Relaxed structures from a DFT study of these cases:
- bis(N,N'-diisopropylacetamidinato)manganese adsorbed on methylated amorphous SiO2 (a model of SiOCH), with 2.8 Si-CH3 and 1.4 OH per nm²
- the reaction O-H* + Mn(iPr-amd)2 → O-Mn(iPr-amd)* + HiPr-amd (Mn(iPr-amd)2 = bis(N,N'-diisopropylacetamidinato)manganese) on methylated amorphous SiO2 (a model of SiOCH), with 2.8 Si-CH3 and 1.4 OH per nm²

They can include metastable forms and reference structures, such as a clean host or a free molecule. Learned potentials proposed many of the starting structures, and made any amorphous part.

A slab (C20H54MnN4O56Si29, net moment 5 μB), relaxed in r2SCAN+rVV10 with the first 34 atoms held:
164
Lattice="12.0481 0 0 -0.1842 12.0409 0 0 0 35" pbc="T T F"
H 6.495 8.504 6
H 1.397 2.37 6.221
H 5.891 4.253 6.189
H 11.44 11.547 6.236
O 0.269 11.59 6.618
O 0.771 2.226 6.933
O 8.161 3.645 7.092
H 10.634 4.226 7.212
Si 6.606 3.958 7.436
Si 6.571 8.685 7.449
Si 0.771 0.764 7.654
O 7.192 10.182 7.744
H 2.94 4.14 7.884
Si 9.444 3.98 8.027
O 5.941 2.668 8.148
O 7.549 7.546 8.092
O 5.076 8.57 8.086
O 2.237 0.405 8.21
O 6.488 5.182 8.481
O 9.145 0.083 8.704
O 11.695 0.874 8.784
O 9.067 5.368 8.81
O 3.884 10.753 8.875
O 9.703 2.679 8.951
Si 7.654 6.183 8.968
Si 7.948 10.878 9
Si 3.326 0.06 9.346
Si 10.2 1.178 9.301
Si 4.285 9.267 9.312
O 8.806 9.659 9.647
O 2.968 8.441 9.835
O 6.863 11.426 10.101
O 5.329 9.28 10.562
O 2.308 11.819 10.685
Si 3.018 4.298 9.331
O 3.011 5.893 9.467
O 4.473 1.164 9.661
Si 5.367 2.513 9.67
O 4.387 3.746 9.99
O 1.805 3.601 10.152
O 7.311 6.458 10.519
Si 2.846 7.023 10.579
O 6.536 2.616 10.811
O 10.326 1.088 10.903
Si 9.2 9.484 11.215
O 1.402 6.794 11.287
O 11.728 3.263 11.534
O 10.67 10.045 11.49
O 4.132 7.029 11.582
Si 1.298 3.318 11.667
O 9.022 7.968 11.719
Si 7.092 11.467 11.712
Si 10.466 2.338 11.924
O 9.039 3.159 11.855
Si 4.967 8.397 11.916
Si 7.586 2.408 12.033
Si 7.679 7.089 11.952
Si 2.003 0.298 12.132
O 7.94 0.84 12.074
O 8.162 10.34 12.098
O 1.97 1.933 12.212
O 0.311 11.842 12.34
O 6.407 7.956 12.514
O 1.683 4.58 12.644
O 5.85 11.268 12.726
Si 1.151 6.125 12.75
Si 11.414 10.63 12.8
O 3.975 9.244 12.867
O 8.013 5.969 13.044
O 0.248 9.372 13.306
O 2.741 11.617 13.252
O 10.749 1.841 13.418
O 11.692 6.127 13.36
O 7.087 2.754 13.537
O 1.917 7.183 13.736
H 9.227 3.882 13.802
Si 3.352 10.282 13.949
O 10.378 11.269 13.887
Si 1.123 8.49 14.345
Si 5.966 11.231 14.386
Si 10.356 0.736 14.534
Si 8.497 5.787 14.589
H 7.115 9.111 14.561
O 9.146 4.288 14.675
H 8.279 10.411 14.795
O 6.256 0.705 14.916
O 8.804 1.05 14.906
Si 7.385 1.868 14.912
Si 11.305 6.477 14.941
O 2.259 9.506 14.876
O 4.534 10.709 14.939
O 9.715 6.814 14.974
C 7.262 10.094 15.011
H 6.209 5.545 15.435
O 0.057 7.856 15.388
H 3.716 1.303 15.648
C 7.095 6.106 15.733
H 6.845 7.169 15.701
O 11.348 0.943 15.769
H 11.475 4.155 15.753
H 0.894 5.091 16.091
C 11.85 5.129 16.068
H 7.133 9.996 16.092
H 2.458 0.245 16.305
H 2.198 1.988 16.279
C 2.954 1.214 16.424
H 6.164 3.368 16.389
C 7.103 2.816 16.458
H 11.195 0.582 16.685
H 7.908 3.505 16.692
H 7.338 5.854 16.766
H 9.895 9.458 16.839
H 11.507 5.316 17.089
H 5.419 0.3 17.273
H 7.002 2.1 17.276
H 1.927 9.261 17.38
H 10.296 2.601 17.539
H 8.706 10.496 17.631
H 8.891 0.585 17.717
C 3.571 1.31 17.812
H 11.68 8.394 17.821
C 9.607 9.911 17.792
H 4.057 2.295 17.897
H 3.981 11.282 17.93
C 4.629 0.226 18.023
H 1.968 7.709 18.233
N 10.857 0.086 18.325
C 1.677 8.759 18.315
C 10.729 10.77 18.295
C 9.598 0.801 18.534
C 9.908 2.292 18.511
H 9.383 9.096 18.482
C 0.192 8.888 18.624
H 9.017 2.879 18.737
N -0.153 10.299 18.676
N 2.512 1.185 18.792
H 5.075 0.301 19.018
H 2.265 9.217 19.115
Mn 0.747 0.169 19.167
H 10.667 2.517 19.268
H 4.437 2.683 19.844
C 8.947 0.415 19.861
H 0.12 7.156 19.931
H 8.544 11.388 19.909
H 8.011 0.96 20.009
C 11.903 8.216 19.954
C 2.599 1.578 20.059
H 10.84 8.299 20.186
C 3.728 2.398 20.617
H 9.622 0.66 20.686
N 1.573 1.159 20.804
H 0.413 8.694 20.763
H 3.348 3.304 21.092
H 4.262 1.833 21.384
H 0.962 3.666 21.637
H 11.568 2.656 21.764
C 1.354 1.591 22.167
C 0.498 2.859 22.208
H 11.777 0.207 22.458
H 2.314 1.808 22.656
C 0.678 0.464 22.937
H 1.119 11.611 22.943
H 0.346 3.205 23.233
H 0.473 0.756 23.968

A slab (C20H54MnN4O56Si29, net moment 5 μB), relaxed in r2SCAN+rVV10 with the first 34 atoms held:
164
Lattice="12.0481 0 0 -0.1842 12.0409 0 0 0 35" pbc="T T F"
H 6.495 8.504 6
H 1.397 2.37 6.221
H 5.891 4.253 6.189
H 11.44 11.547 6.236
O 0.269 11.59 6.618
O 0.771 2.226 6.933
O 8.161 3.645 7.092
H 10.634 4.226 7.212
Si 6.606 3.958 7.436
Si 6.571 8.685 7.449
Si 0.771 0.764 7.654
O 7.192 10.182 7.744
H 2.94 4.14 7.884
Si 9.444 3.98 8.027
O 5.941 2.668 8.148
O 7.549 7.546 8.092
O 5.076 8.57 8.086
O 2.237 0.405 8.21
O 6.488 5.182 8.481
O 9.145 0.083 8.704
O 11.695 0.874 8.784
O 9.067 5.368 8.81
O 3.884 10.753 8.875
O 9.703 2.679 8.951
Si 7.654 6.183 8.968
Si 7.948 10.878 9
Si 3.326 0.06 9.346
Si 10.2 1.178 9.301
Si 4.285 9.267 9.312
O 8.806 9.659 9.647
O 2.968 8.441 9.835
O 6.863 11.426 10.101
O 5.329 9.28 10.562
O 2.308 11.819 10.685
Si 3.012 4.297 9.33
O 3.022 5.892 9.464
O 4.475 1.161 9.664
Si 5.366 2.515 9.67
O 4.375 3.738 9.993
O 1.791 3.605 10.147
O 7.311 6.464 10.518
Si 2.856 7.022 10.576
O 6.536 2.64 10.809
O 10.323 1.081 10.904
Si 9.202 9.483 11.212
O 1.411 6.795 11.275
O 10.68 10.035 11.472
O 11.72 3.25 11.553
O 4.138 7.033 11.583
Si 1.29 3.319 11.663
O 9.022 7.971 11.722
Si 7.09 11.466 11.716
Si 10.468 2.313 11.944
O 9.043 3.143 11.893
Si 4.972 8.401 11.92
O 7.925 0.85 12.046
Si 7.571 2.413 12.041
Si 7.679 7.091 11.956
Si 2.006 0.296 12.127
O 8.177 10.354 12.099
O 1.963 1.93 12.205
O 0.32 11.829 12.34
O 6.412 7.967 12.518
O 1.674 4.58 12.636
Si 1.153 6.13 12.736
Si 11.438 10.597 12.78
O 5.867 11.27 12.756
O 3.982 9.251 12.873
O 8.007 5.965 13.039
O 11.686 6.162 13.314
O 0.28 9.341 13.265
O 2.747 11.628 13.255
O 10.775 1.782 13.428
O 7.051 2.753 13.54
H 9.221 3.882 13.685
O 1.933 7.169 13.733
O 10.422 11.219 13.895
Si 3.351 10.285 13.954
H 3.542 2.675 14.07
Si 1.134 8.474 14.338
Si 5.958 11.25 14.422
Si 10.286 0.671 14.506
O 9.203 4.254 14.577
Si 8.521 5.74 14.572
H 8.254 10.336 14.734
O 8.726 0.955 14.76
H 7 9.101 14.761
Si 7.37 1.858 14.907
Si 11.317 6.467 14.913
O 2.249 9.513 14.872
O 6.2 0.732 14.951
O 9.725 6.775 14.974
O 4.516 10.723 14.959
H 1.783 1.159 15.081
C 3.669 3.129 15.054
H 4.687 3.515 15.123
H 2.983 3.977 15.132
C 7.246 10.117 15.075
O 0.059 7.851 15.374
H 6.266 5.376 15.465
H 11.532 4.128 15.608
C 7.128 5.985 15.74
H 6.817 7.032 15.708
O 10.997 0.86 15.939
H 0.977 5.057 15.898
C 11.931 5.084 15.949
H 11.953 0.803 16.012
H 4.076 1.278 16.032
H 3.59 6.515 15.973
C 1.964 1.596 16.068
C 3.396 2.124 16.167
H 1.261 2.42 16.227
H 4.326 8.107 16.243
H 7.227 10.15 16.168
C 7.337 2.735 16.516
H 8.17 3.421 16.635
H 6.396 3.258 16.697
C 3.951 7.207 16.737
H 1.792 0.835 16.837
H 7.402 5.755 16.77
H 11.676 5.206 17.001
H 2.015 7.996 17.186
H 7.43 1.958 17.28
H 4.784 6.729 17.261
H 5.373 0.674 17.419
N 3.598 2.757 17.449
C 2.854 7.546 17.736
H 3.69 9.483 18.236
H 0.348 8.001 18.342
C 4.88 0.828 18.378
N 2.429 6.314 18.372
H 4.103 0.063 18.464
C 4.259 2.195 18.46
H 11.229 3.11 18.721
Mn 2.954 4.326 18.687
H 10.411 4.674 18.678
C 3.361 8.574 18.748
C 1.247 6.149 18.967
H 11.263 6.851 19.066
C 0.229 7.245 19.116
H 5.6 0.665 19.178
C 10.841 3.921 19.342
H 4.207 8.163 19.304
N 1.058 4.909 19.411
H 2.585 8.846 19.466
N 4.279 2.96 19.551
H 10.034 3.526 19.965
H 0.343 7.737 20.086
C 11.962 4.504 20.205
H 5.876 2.105 20.611
H 0.797 2.603 20.706
C 4.897 2.57 20.801
H 11.561 5.365 20.758
H 3.851 0.669 21.003
H 5.779 4.526 21.079
C 0.384 3.472 21.224
C 4.034 1.577 21.581
C 5.138 3.829 21.623
H 3.067 2.032 21.809
H 4.186 4.33 21.82
H 11.608 3.136 21.857
H 1.167 3.888 21.86
H 4.512 1.293 22.521
H 5.607 3.594 22.58

A slab (C20H54MnN4O56Si29, net moment 5 μB), relaxed in r2SCAN+rVV10 with the first 34 atoms held:
164
Lattice="12.0481 0 0 -0.1842 12.0409 0 0 0 35" pbc="T T F"
H 6.495 8.504 6
H 1.397 2.37 6.221
H 5.891 4.253 6.189
H 11.44 11.547 6.236
O 0.269 11.59 6.618
O 0.771 2.226 6.933
O 8.161 3.645 7.092
H 10.634 4.226 7.212
Si 6.606 3.958 7.436
Si 6.571 8.685 7.449
Si 0.771 0.764 7.654
O 7.192 10.182 7.744
H 2.94 4.14 7.884
Si 9.444 3.98 8.027
O 5.941 2.668 8.148
O 7.549 7.546 8.092
O 5.076 8.57 8.086
O 2.237 0.405 8.21
O 6.488 5.182 8.481
O 9.145 0.083 8.704
O 11.695 0.874 8.784
O 9.067 5.368 8.81
O 3.884 10.753 8.875
O 9.703 2.679 8.951
Si 7.654 6.183 8.968
Si 7.948 10.878 9
Si 3.326 0.06 9.346
Si 10.2 1.178 9.301
Si 4.285 9.267 9.312
O 8.806 9.659 9.647
O 2.968 8.441 9.835
O 6.863 11.426 10.101
O 5.329 9.28 10.562
O 2.308 11.819 10.685
Si 3.016 4.3 9.329
O 3.036 5.896 9.456
O 4.476 1.16 9.663
Si 5.367 2.513 9.669
O 4.378 3.737 9.993
O 1.793 3.619 10.15
O 7.308 6.467 10.516
Si 2.858 7.02 10.571
O 6.539 2.631 10.804
O 10.322 1.084 10.905
Si 9.199 9.485 11.214
O 1.41 6.782 11.261
O 11.724 3.251 11.548
O 10.672 10.047 11.48
O 4.137 7.032 11.583
Si 1.295 3.321 11.665
O 9.021 7.972 11.722
Si 7.087 11.467 11.716
Si 10.467 2.321 11.939
O 9.04 3.147 11.886
Si 4.971 8.4 11.919
Si 7.571 2.413 12.038
Si 7.677 7.092 11.953
Si 2.007 0.299 12.128
O 7.926 0.848 12.058
O 8.169 10.351 12.1
O 1.975 1.934 12.197
O 0.316 11.844 12.341
O 6.411 7.966 12.518
O 1.673 4.58 12.645
Si 1.145 6.13 12.728
Si 11.43 10.617 12.786
O 5.859 11.271 12.751
O 3.979 9.249 12.871
O 8.003 5.959 13.031
O 11.677 6.165 13.302
O 0.269 9.363 13.279
O 2.737 11.62 13.259
O 10.766 1.803 13.428
O 7.044 2.76 13.532
H 9.22 3.881 13.713
O 1.92 7.18 13.714
O 10.415 11.245 13.901
Si 3.349 10.279 13.954
Si 1.124 8.478 14.335
Si 5.954 11.254 14.417
Si 10.29 0.699 14.516
O 9.176 4.259 14.602
Si 8.505 5.75 14.57
H 8.261 10.37 14.726
O 8.737 1.006 14.803
H 1.871 1.521 14.835
H 7.027 9.117 14.75
O 6.195 0.736 14.941
Si 7.353 1.874 14.906
Si 11.301 6.47 14.899
O 2.251 9.503 14.874
O 9.71 6.789 14.955
O 4.518 10.714 14.957
C 7.256 10.136 15.067
H 2.801 2.977 15.198
H 6.251 5.389 15.444
O 0.05 7.847 15.367
H 11.544 4.125 15.547
C 2.19 2.186 15.64
C 7.104 6.009 15.723
H 6.784 7.052 15.673
O 11.045 0.887 15.93
C 11.889 5.082 15.94
H 3.284 6.396 15.866
H 11.965 0.633 16.029
H 0.934 5.087 15.972
H 1.304 2.648 16.082
H 3.86 0.999 16.24
H 4.216 7.873 16.171
H 7.238 10.166 16.16
H 1.627 11.628 16.444
C 7.24 2.763 16.503
H 6.272 3.251 16.636
C 3.782 6.986 16.639
C 2.961 1.423 16.707
H 8.04 3.48 16.66
H 7.365 5.794 16.76
H 11.546 5.165 16.972
H 4.593 6.383 17.056
C 2.108 0.272 17.247
H 7.322 1.99 17.271
H 1.993 7.948 17.326
H 5.146 0.411 17.729
H 1.216 0.673 17.74
N 3.319 2.361 17.751
C 2.819 7.364 17.756
H 2.465 11.717 17.984
H 11.901 7.508 18.103
N 2.317 6.14 18.349
H 3.919 9.153 18.311
H 10.825 3.385 18.638
C 5.077 0.865 18.717
C 4.233 2.109 18.689
Mn 2.728 4.124 18.721
H 10.257 5.055 18.787
C 3.544 8.24 18.782
C 1.15 6.063 18.988
H 6.082 1.079 19.079
C 0.207 7.227 19.098
H 4.393 7.691 19.199
H 4.637 0.131 19.396
H 7.017 3.31 19.445
C 10.573 4.175 19.352
N 0.905 4.845 19.47
H 0.712 8.101 19.509
N 4.299 3.062 19.615
H 2.89 8.523 19.608
H 11.393 6.998 19.72
H 9.722 3.84 19.951
H 6.296 4.822 20.004
C 11.78 4.485 20.24
C 6.537 3.796 20.297
H 0.376 2.438 20.449
C 5.255 3.066 20.701
H 11.505 5.304 20.921
H 5.517 2.037 20.986
C 0.086 3.273 21.094
H 7.25 3.831 21.123
H 4.316 4.757 21.65
H 11.285 2.957 21.703
H 0.926 3.5 21.752
C 4.612 3.737 21.909
H 3.718 3.195 22.219
H 5.304 3.782 22.751

A slab (C20H54MnN4O56Si29, net moment 5 μB), relaxed in r2SCAN+rVV10 with the first 34 atoms held:
164
Lattice="12.0481 0 0 -0.1842 12.0409 0 0 0 35" pbc="T T F"
H 6.495 8.504 6
H 1.397 2.37 6.221
H 5.891 4.253 6.189
H 11.44 11.547 6.236
O 0.269 11.59 6.618
O 0.771 2.226 6.933
O 8.161 3.645 7.092
H 10.634 4.226 7.212
Si 6.606 3.958 7.436
Si 6.571 8.685 7.449
Si 0.771 0.764 7.654
O 7.192 10.182 7.744
H 2.94 4.14 7.884
Si 9.444 3.98 8.027
O 5.941 2.668 8.148
O 7.549 7.546 8.092
O 5.076 8.57 8.086
O 2.237 0.405 8.21
O 6.488 5.182 8.481
O 9.145 0.083 8.704
O 11.695 0.874 8.784
O 9.067 5.368 8.81
O 3.884 10.753 8.875
O 9.703 2.679 8.951
Si 7.654 6.183 8.968
Si 7.948 10.878 9
Si 3.326 0.06 9.346
Si 10.2 1.178 9.301
Si 4.285 9.267 9.312
O 8.806 9.659 9.647
O 2.968 8.441 9.835
O 6.863 11.426 10.101
O 5.329 9.28 10.562
O 2.308 11.819 10.685
Si 3.013 4.299 9.334
O 3.003 5.894 9.473
O 4.474 1.164 9.664
Si 5.37 2.515 9.674
O 4.383 3.745 9.991
O 1.799 3.607 10.161
O 7.298 6.469 10.511
Si 2.845 7.025 10.585
O 6.539 2.628 10.82
O 10.323 1.081 10.904
Si 9.198 9.478 11.213
O 1.408 6.8 11.307
O 10.677 10.028 11.465
O 11.729 3.242 11.561
O 4.133 7.03 11.584
Si 1.298 3.319 11.678
O 9.011 7.965 11.724
Si 7.093 11.465 11.711
O 9.052 3.14 11.898
Si 7.662 7.091 11.949
Si 4.961 8.402 11.915
Si 10.475 2.307 11.951
Si 7.583 2.406 12.049
Si 2.007 0.305 12.128
O 7.936 0.84 12.065
O 8.174 10.349 12.098
O 1.983 1.938 12.218
O 0.31 11.855 12.311
O 6.401 7.969 12.517
O 1.668 4.58 12.66
O 5.852 11.268 12.726
Si 1.142 6.127 12.767
Si 11.453 10.606 12.755
O 3.958 9.252 12.852
O 7.965 5.948 13.023
O 0.338 9.367 13.204
O 2.73 11.628 13.263
O 10.781 1.779 13.436
O 11.673 6.149 13.351
O 7.084 2.738 13.558
H 9.227 3.904 13.762
O 1.913 7.162 13.773
Si 3.343 10.283 13.945
O 10.442 11.205 13.889
Si 1.128 8.501 14.323
Si 5.967 11.225 14.387
Si 10.347 0.656 14.527
O 9.167 4.307 14.639
Si 8.469 5.784 14.565
H 7.072 9.087 14.583
O 8.795 0.974 14.837
H 8.275 10.36 14.75
O 6.243 0.697 14.934
Si 7.403 1.832 14.918
Si 11.245 6.553 14.912
O 9.651 6.864 14.907
O 2.26 9.506 14.875
O 4.531 10.701 14.93
C 7.256 10.078 15.002
O -0.009 7.943 15.328
H 2.913 1.856 15.393
H 1.21 2.329 15.368
H 6.214 5.432 15.449
C 7.071 6.045 15.728
H 6.762 7.092 15.691
H 11.418 4.27 15.822
O 11.131 0.814 15.923
C 2.149 2.431 15.92
H 2.437 3.485 15.891
H -0.004 0.537 16.11
C 11.769 5.261 16.103
H 7.17 10.014 16.087
H 0.811 5.245 16.166
C 7.261 2.73 16.51
H 6.34 3.312 16.561
H 4.366 0.781 16.736
H 8.109 3.38 16.708
H 7.346 5.816 16.759
H 9.855 9.539 16.903
H 11.389 5.49 17.102
H 1.796 7.97 17.184
H 7.215 1.967 17.293
N 1.724 0.506 17.418
C 1.986 1.944 17.363
H 3.852 9.361 17.375
H 8.433 8.67 17.497
H 4.666 11.288 17.455
H 8.729 11.768 17.472
C 4.182 0.097 17.561
H 11.957 2.52 17.575
C 2.562 11.696 17.616
C 9.387 9.111 17.795
H 2.917 2.171 17.898
N 2.183 10.475 17.966
C 0.861 2.677 18.085
H 1.058 3.749 18.127
C 2.324 8.071 18.131
H 7.293 10.951 18.133
H 10.037 8.315 18.163
C 3.107 9.377 18.184
H 2.987 7.213 18.261
C 8.298 11.315 18.369
H 4.433 0.615 18.492
Mn 0.321 11.185 18.53
H 1.579 8.054 18.932
C 9.2 10.181 18.865
H 8.39 0.056 19.126
H 0.762 2.301 19.106
N 10.502 10.686 19.243
C 3.832 9.491 19.527
H 4.413 10.411 19.602
H 4.509 8.646 19.676
H 8.714 9.709 19.731
H 3.099 9.489 20.338
C 10.794 11.102 20.477
N -0.017 11.574 20.588
H 2.731 0.067 20.947
H 1.829 1.587 20.97
H 8.836 11.415 21.302
C 2.053 0.686 21.542
C 9.808 11.031 21.61
C 0.597 11.944 21.845
H 9.662 9.994 21.921
H 1.605 10.061 22.153
H 0.112 0.56 22.424
H 2.566 0.975 22.461
H 10.151 11.598 22.472
C 0.924 10.718 22.7
H 0.026 10.146 22.939
H 1.404 11.008 23.638

A slab (C20H54MnN4O56Si29, net moment 5 μB), relaxed in r2SCAN+rVV10 with the first 34 atoms held:
164
Lattice="12.0481 0 0 -0.1842 12.0409 0 0 0 35" pbc="T T F"
H 6.495 8.504 6
H 1.397 2.37 6.221
H 5.891 4.253 6.189
H 11.44 11.547 6.236
O 0.269 11.59 6.618
O 0.771 2.226 6.933
O 8.161 3.645 7.092
H 10.634 4.226 7.212
Si 6.606 3.958 7.436
Si 6.571 8.685 7.449
Si 0.771 0.764 7.654
O 7.192 10.182 7.744
H 2.94 4.14 7.884
Si 9.444 3.98 8.027
O 5.941 2.668 8.148
O 7.549 7.546 8.092
O 5.076 8.57 8.086
O 2.237 0.405 8.21
O 6.488 5.182 8.481
O 9.145 0.083 8.704
O 11.695 0.874 8.784
O 9.067 5.368 8.81
O 3.884 10.753 8.875
O 9.703 2.679 8.951
Si 7.654 6.183 8.968
Si 7.948 10.878 9
Si 3.326 0.06 9.346
Si 10.2 1.178 9.301
Si 4.285 9.267 9.312
O 8.806 9.659 9.647
O 2.968 8.441 9.835
O 6.863 11.426 10.101
O 5.329 9.28 10.562
O 2.308 11.819 10.685
Si 3.02 4.298 9.33
O 3.029 5.893 9.467
O 4.477 1.161 9.663
Si 5.373 2.511 9.674
O 4.384 3.738 9.995
O 1.796 3.61 10.145
O 7.295 6.465 10.512
Si 2.852 7.023 10.577
O 6.545 2.625 10.817
O 10.332 1.089 10.906
Si 9.191 9.475 11.214
O 1.407 6.787 11.279
O 10.673 10.013 11.473
O 11.732 3.256 11.561
O 4.129 7.037 11.59
Si 1.303 3.317 11.661
O 9.01 7.96 11.721
Si 7.09 11.471 11.714
O 9.058 3.146 11.896
Si 7.661 7.089 11.948
Si 4.965 8.406 11.921
Si 10.482 2.316 11.954
Si 7.591 2.407 12.045
Si 1.989 0.294 12.122
O 7.95 0.843 12.059
O 8.156 10.338 12.096
O 1.973 1.927 12.191
O 0.295 11.841 12.315
O 6.403 7.966 12.519
O 1.699 4.575 12.639
Si 1.163 6.119 12.743
O 5.847 11.308 12.735
Si 11.426 10.605 12.773
O 3.985 9.256 12.879
O 7.968 5.948 13.024
O 2.706 11.605 13.25
O 11.698 6.113 13.338
O 0.291 9.367 13.271
O 10.792 1.803 13.447
O 7.09 2.751 13.55
H 9.209 3.9 13.748
O 1.929 7.173 13.731
O 10.378 11.22 13.857
Si 3.341 10.286 13.957
Si 1.136 8.484 14.335
Si 5.941 11.279 14.401
Si 10.352 0.668 14.528
O 9.165 4.3 14.628
Si 8.483 5.785 14.561
H 7.003 9.125 14.661
H 8.232 10.382 14.747
O 8.797 0.994 14.836
H 2.927 2.734 14.769
Si 7.413 1.86 14.921
H 1.164 2.667 14.886
Si 11.272 6.495 14.898
O 9.688 6.842 14.898
O 2.268 9.491 14.889
O 4.5 10.77 14.942
O 6.234 0.748 14.953
C 7.215 10.129 15.032
H 2.124 1.192 15.078
C 2.094 2.263 15.292
O 0.051 7.849 15.351
H 6.216 5.517 15.457
H 11.423 4.178 15.747
C 7.105 6.084 15.739
H 6.846 7.145 15.722
O 11.229 0.666 15.867
C 11.751 5.164 16.075
H 10.106 9.642 16.142
H 7.147 10.115 16.122
H 0.789 5.158 16.196
H 11.85 1.319 16.289
C 7.322 2.779 16.508
H 6.499 3.492 16.528
H 8.248 3.302 16.732
C 2.185 2.482 16.792
H 4.355 2.519 16.803
H 7.378 5.825 16.763
H 2.105 3.56 16.987
H 8.844 8.794 17.043
H 3.648 0.932 17.119
H 11.304 5.363 17.053
C 9.704 9.458 17.139
C 3.538 2.003 17.311
H 7.136 2.039 17.291
N 1.083 1.777 17.44
H 3.998 9.231 17.489
H 11.065 7.893 17.575
H 9.365 10.414 17.553
H 4.291 10.959 17.568
C 10.762 8.843 18.035
N 11.891 9.745 18.107
Mn 0.395 11.757 18.086
C 4.252 10.048 18.167
H 3.638 2.17 18.386
H 0.679 7.252 18.441
H 2.387 7.715 18.428
H 0.66 4.349 18.496
C 0.593 2.204 18.617
C 1.037 9.373 18.571
H 5.247 9.863 18.581
N 1.879 10.386 18.751
C 1.41 7.943 18.856
N 11.892 1.305 19.235
H 9.263 1.843 19.235
C 0.926 3.553 19.191
H 9.338 7.851 19.343
C 3.215 10.191 19.281
H 2.001 3.627 19.365
C 10.187 8.535 19.419
H 10.118 3.36 19.528
H 3.699 0.255 19.628
H 1.476 7.766 19.932
H 3.244 9.278 19.892
H 9.844 9.456 19.897
C 9.834 2.406 19.978
H 0.415 3.727 20.134
H 10.936 8.08 20.071
C 3.557 11.363 20.194
H 9.873 11.741 20.315
C 11.066 1.598 20.389
H 4.56 11.258 20.611
H 9.188 2.608 20.835
C 10.654 0.279 21.025
H 2.841 11.433 21.015
H 11.632 2.172 21.138
H 11.347 11.726 21.29
H 10.057 0.443 21.924

A slab (C12H36MnN2O56Si29, net moment 5 μB), relaxed in r2SCAN+rVV10 with the first 34 atoms held:
136
Lattice="12.0481 0 0 -0.1842 12.0409 0 0 0 35" pbc="T T F"
H 6.495 8.504 6
H 1.397 2.37 6.221
H 5.891 4.253 6.189
H 11.44 11.547 6.236
O 0.269 11.59 6.618
O 0.771 2.226 6.933
O 8.161 3.645 7.092
H 10.634 4.226 7.212
Si 6.606 3.958 7.436
Si 6.571 8.685 7.449
Si 0.771 0.764 7.654
O 7.192 10.182 7.744
H 2.94 4.14 7.884
Si 9.444 3.98 8.027
O 5.941 2.668 8.148
O 7.549 7.546 8.092
O 5.076 8.57 8.086
O 2.237 0.405 8.21
O 6.488 5.182 8.481
O 9.145 0.083 8.704
O 11.695 0.874 8.784
O 9.067 5.368 8.81
O 3.884 10.753 8.875
O 9.703 2.679 8.951
Si 7.654 6.183 8.968
Si 7.948 10.878 9
Si 3.326 0.06 9.346
Si 10.2 1.178 9.301
Si 4.285 9.267 9.312
O 8.806 9.659 9.647
O 2.968 8.441 9.835
O 6.863 11.426 10.101
O 5.329 9.28 10.562
O 2.308 11.819 10.685
Si 3.016 4.297 9.331
O 3.014 5.893 9.471
O 4.474 1.163 9.663
Si 5.37 2.513 9.673
O 4.384 3.744 9.991
O 1.8 3.603 10.151
O 7.304 6.464 10.516
Si 2.85 7.024 10.58
O 6.536 2.625 10.818
O 10.327 1.086 10.903
Si 9.203 9.477 11.209
O 1.409 6.797 11.294
O 11.724 3.261 11.541
O 10.685 10.021 11.457
O 4.134 7.034 11.586
Si 1.293 3.318 11.666
O 9.021 7.964 11.719
Si 7.096 11.463 11.715
Si 10.471 2.323 11.938
O 9.044 3.15 11.878
Si 4.969 8.402 11.917
Si 7.583 2.406 12.044
Si 7.674 7.092 11.951
Si 2.003 0.301 12.128
O 7.938 0.841 12.061
O 8.175 10.342 12.096
O 1.965 1.933 12.21
O 0.318 11.826 12.328
O 6.408 7.965 12.518
O 1.686 4.577 12.644
Si 1.162 6.124 12.755
Si 11.426 10.603 12.767
O 5.869 11.265 12.751
O 3.975 9.252 12.867
O 7.997 5.964 13.037
O 0.269 9.349 13.271
O 2.743 11.633 13.258
O 10.775 1.809 13.421
O 11.703 6.135 13.363
O 7.085 2.742 13.551
O 1.934 7.175 13.747
H 9.222 3.882 13.751
Si 3.356 10.293 13.945
O 10.388 11.223 13.855
Si 1.13 8.485 14.335
Si 5.971 11.24 14.415
Si 10.372 0.689 14.53
O 9.182 4.288 14.628
Si 8.506 5.774 14.572
H 7.086 9.101 14.652
O 8.807 1.001 14.841
H 8.278 10.39 14.785
Si 7.414 1.846 14.917
Si 11.303 6.491 14.938
O 9.712 6.818 14.949
O 2.249 9.524 14.866
O 6.253 0.712 14.955
O 4.527 10.717 14.95
C 7.264 10.101 15.052
O 0.059 7.871 15.385
H 6.241 5.468 15.451
C 7.114 6.055 15.738
H 6.834 7.111 15.713
O 11.288 0.787 15.816
H 11.457 4.174 15.754
H 0.88 5.104 16.103
C 11.836 5.145 16.073
H 7.18 10.055 16.141
C 7.273 2.765 16.5
H 6.363 3.365 16.538
H 8.132 3.402 16.694
H 7.382 5.807 16.766
H 9.367 8.377 16.954
Mn -0.154 11.565 16.954
H 11.485 5.334 17.09
H 3.025 9.122 17.127
H 7.206 2.015 17.292
H 3.16 11.618 17.328
H 8.783 10.557 17.901
C 9.116 8.47 18.011
H 8.056 8.233 18.135
C 2.902 9.018 18.206
N 10.763 10.317 18.211
N 0.925 10.504 18.281
H 2.28 8.14 18.389
C 3.119 11.504 18.414
C 9.405 9.888 18.506
H 9.69 7.721 18.561
H 3.885 8.842 18.65
H 2.884 0.373 18.846
C 11.881 9.93 18.811
C 2.274 10.29 18.779
H 4.143 11.388 18.774
H 2.25 10.211 19.875
H 11.159 8.273 19.976
H 0.867 8.476 20.015
C -0.085 9.001 19.99
H 7.88 10.003 20.029
C 8.965 10.101 19.956
H 9.24 11.101 20.297
H 9.404 9.373 20.639
H 11.876 9.579 20.914
